PBE gives CuInC2O6 (R-3) (biaxially strained by +0.75% in the (0001) plane) a V/N of 11.0 Å^3/atom. PBE gives BaSrHfSnO6 (F-43m) a V/N of 14.4 Å^3/atom.